half-Heusler ThRhSb, substitutional Se impurity at the Sb site, site fraction 1/8 by HSE06 → computed maximum gap around the Fermi energy 0.800 eV, computed E_gap (HOMO-LUMO) 0.000 eV